At the ωB97M-V//ωB97X-D3(BJ) level, gaseous ZnMe(OH) (name: hydroxo(methyl)zinc) (remark: not checked against measurements) shows a vertical ionization energy of 10.70 eV and an adiabatic ionization energy of 10.14 eV.
At the HISS level, Ga on As's site in CuAu-I ordered InGaAs2 in P-4m2 (net spin 0 μB at charge 0 and 1 μB at charge -1) (remark: from an extrapolated curve; such barriers missed their lab check, and real ones can be far lower) shows a classical capture barrier from the configuration-coordinate curves (hole capture at charge -1) of 0.37 eV.